Calculated properties

Calculations on orthorhombic Sn2Ge3Si3 (space group Amm2) with DFT (PBEsol) yield a ΔE_f of 0.10 eV per atom. Calculations on monoclinic MgSn2HgS4 (space group P2/m) with DFT-LDA (remark: doubtful: it includes the strain energy of another functional's geometry) yield a ΔE_f of -0.66 eV per atom. Calculations on tetragonal K2MgCl2I2 (space group I4/mmm) with DFT (PBEsol) yield a ΔE_f of -1.75 eV per atom. With DFT (PBEsol), we obtain for monoclinic BaW2Se6 (space group C2/m) a ΔE_f of -0.61 eV per atom. With r2SCAN+rVV10, we obtain for rhombohedral SiZrCN (space group R3m) a ΔE_f of -0.54 eV per atom. Calculations on Y2NiCuC (space group P4/mmm) with HSE06 hybrid DFT yield a ΔE_f of -0.32 eV per atom. Calculations on orthorhombic WV2Si6 (space group C222) with DFT-LDA (remark: doubtful: it includes the strain energy of another functional's geometry) yield a ΔE_f of -0.52 eV per atom. With DFT (PBEsol), we obtain for orthorhombic KTlSe3 (space group Cmc21) a ΔE_f of -0.51 eV per atom. With DFT-LDA, we obtain for WMo2S2Se4 (space group Cm) (remark: doubtful: it includes the strain energy of another functional's geometry) a ΔE_f of -0.80 eV per atom. Calculations on tetragonal LaAgZnGa2 (space group I-4m2) with PET-OMat-S (machine-learned potential) yield a ΔE_f of -0.48 eV per atom. With DFT-LDA, we obtain for monoclinic Sn2Ge3Se2TeS2 (space group Cm) (remark: doubtful: it includes the strain energy of another functional's geometry) a ΔE_f of -0.29 eV per atom. Calculations on tetragonal Y2O2BrI (space group P4mm) with rVV10 yield a ΔE_f of -3.11 eV per atom. Calculations on orthorhombic LaCo2B2 (space group Fddd) with r2SCAN-L (remark: doubtful: it includes the strain energy of another functional's geometry) yield a ΔE_f of -0.44 eV per atom. With PET-MAD-S 1.6 (machine-learned potential), we obtain for In2GaAlP4 (space group I-42m) a ΔE_f of -0.48 eV per atom. Calculations on rhombohedral FeGeF6 (space group R-3) with r2SCAN meta-GGA yield a ΔE_f of -2.53 eV per atom. With N12, we obtain for monoclinic KCu3O2 (space group P2) a ΔE_f of -0.57 eV per atom.